Computed values

GW (G0W0@r²SCAN) gives RuSbAs (#31) a computed minimum direct energy gap of 0.96 eV, a quasi-particle pole strength at the valence band top of 0.75, a quasiparticle weight at the conduction band minimum of 0.74, a computed energy gap including spin-orbit interaction of 0.59 eV and a computed smallest direct gap including spin–orbit coupling (SOC) of 0.94 eV.

r2SCAN predicts that Zn₈Hf₃Sc (#156) has a net magnetization of 0.3 μ_B/atom.

r²SCAN+U+rVV10 predicts that W₂OF₈ (#1) has a bulk modulus divided by modulus of rigidity of 1.69, a longitudinal sound velocity of 2.80 km s⁻¹, a transverse elastic wave velocity vt of 1.61 km s⁻¹, an average speed of sound of 1.79 km s⁻¹, a characteristic Debye temperature Θ of 225 K and a minimum lattice thermal conductivity of 0.60 W/(m K).

r2SCAN predicts that Mn₄Y₃CaSi₄ (#99) has a zz component of the Ca electric-field-gradient tensor in its principal axis system of 0.24 ×10²¹ V/m², a η of the EFG at Ca of 0.00, an absolute value of the nuclear quadrupole coupling constant of calcium of 0.232 MHz and a highest ν_NQR(Ca) of 0.050 MHz.

r2SCAN predicts that Li2V(AsO4)(CO3) (P21/m) has an absolute value of the nuclear quadrupole coupling constant of vanadium of 9.93 MHz, a highest ν_NQR(V) of 2.02 MHz, a zz component of the C electric-field-gradient tensor in its principal axis system of 3.12 ×10²¹ V/m², a η of the EFG at C of 0.31, a zz component of the As electric-field-gradient tensor in its principal axis system of 2.47 ×10²¹ V/m² and a η of the EFG at As of 0.77.

HSE06 predicts that VNa₂KF₆ (#14) has a computed minimum direct energy gap of 3.71 eV.

r²SCAN+rVV10 predicts that ordered Hf₀.₇₅Zr₀.₂₅S₂ (#166) has a Hf 5d orbital occupancy per atom of 2.6, a Zr 4d orbital occupancy per atom of 2.6, a S 3p orbital occupancy per atom of 4.6 and a band center ε_3p − E_VBM of occupied S states of -2.38 eV.

r2SCAN gives PtPd₄W (#10) a DOS at EF with SOC of 0.71 per eV per atom.

r2SCAN predicts that U2N3 (P-3m1) has a modulus of elasticity in shear of 98.0 GPa, an E-modulus of 253 GPa, a Poisson's ratio of 0.29, a mass density of 12.5 g/cm^3, a hydrostatic bulk modulus of 195 GPa and a universal elastic anisotropy index of 0.87. Experimentally, it has a density of 12.46 g/cm³ (β, La2O3 type, X-ray density).

r²SCAN+U gives RaCuAmO2(BO3) (P4bm) a Bader volume averaged over Ra sites of 24.9 Å3, a Bader volume averaged over Cu sites of 10.1 Å3, a Bader volume averaged over Am sites of 16.6 Å3, a Bader volume averaged over B sites of 1.5 Å3 and a Bader volume averaged over O sites of 12.8 Å3.

r2SCAN predicts that Ba2SrYO4 (P2/m) has an elastic stiffness constant C44 of 57.3 GPa, an elastic stiffness constant C55 of 49.8 GPa, an elastic stiffness constant C66 of 58.8 GPa, an elastic stiffness constant C15 of -0.6 GPa, an elastic stiffness constant C25 of 4.6 GPa and an elastic stiffness constant C35 of -2.9 GPa.

r2SCAN predicts that AlPt₄Ca₂Ge₃ (#115) has a DOS at EF with SOC of 0.55 per eV per atom.

r²SCAN + SOC gives C₂₆H₂₆F₂O₂Ti (#5) a valence-band spin splitting Δv of 0.00 meV and a SOC-induced conduction-band spin splitting of 0.00 meV.

r²SCAN+rVV10 predicts that TlRbGeS₃ (#12) has an average volume per atom of 28 Å³ per atom.

r2SCAN predicts that AuCuSe₄ (#13) has a reflectivity (450 nm) of 41 %, a reflectivity (550 nm) of 41 %, a reflectivity (633 nm) of 42 % and a reflectivity (650 nm) of 42 %.

r2SCAN predicts that Ni₄MgSi₂ (#140) has a ratio of absorption cross-section to particle volume for a small sphere suspended in water at wavelengths of 400 to 700 nm of 23 μm²/μm³ and a ratio of absorption cross-section to particle volume for a small sphere suspended in water at wavelengths of 700 to 1350 nm of 6.5 μm²/μm³.

r2SCAN predicts that Pt₄Ni₄V₃ (#71) has a V 3d orbital occupancy per atom of 3.9, a centroid of the occupied V 3d PDOS (EF = 0) of -2.24 eV, a Ni 3d orbital occupancy per atom of 8.8, a centroid of the occupied Ni 3d PDOS (EF = 0) of -1.89 eV, a Pt 5d orbital occupancy per atom of 8.9 and a centroid of the occupied Pt 5d PDOS (EF = 0) of -4.32 eV.

r2SCAN predicts that zinc blende Ge₀.₅Si₀.₅ has an avg. Bader charge (Ge) of -0.35 e and an avg. Bader charge (Si) of 0.35 e.

r2SCAN gives Pd₃MnHf₄ (#123) a modulus of elasticity in shear of 44.1 GPa, an E-modulus of 122 GPa, a Poisson's ratio of 0.38, a mass density of 13 g/cm^3, a hydrostatic bulk modulus of 165 GPa and a universal elastic anisotropy index of 0.11.

r²SCAN+U predicts that WAlO₄ (#12) has an avg. Bader charge (Al) of 2.60 e, an avg. Bader charge (W) of 2.83 e and an avg. Bader charge (O) of -1.36 e.

r2SCAN predicts that Y6In5Al (Cmmm) has an interband ε2 at 0.5 eV of 9.8, an interband ε2 at 0.75 eV of 14, an interband ε2 at 1 eV of 33, an interband ε2 at 1.25 eV of 44, an interband ε2 at 1.5 eV of 35 and an interband ε2 at 2 eV of 25.

HSE06 predicts that Cs2Co3CrF12 (R-3m) has a computed E_gap of 0.0 eV.

r²SCAN+rVV10 gives C₁₄H₃₄N₁₂O₁₂S₄ (#2) a me* of 30.00 m_0.

r2SCAN gives CuMnLaSi₂ (#119) an absolute value of the nuclear quadrupole coupling constant of manganese of 17.1 MHz, a highest ν_NQR(Mn) of 5.12 MHz, a zz component of the Cu electric-field-gradient tensor in its principal axis system of -0.05 ×10²¹ V/m², a η of the EFG at Cu of 0.00, an absolute value of the nuclear quadrupole coupling constant of copper of 0.269 MHz and a highest ν_NQR(Cu) of 0.134 MHz.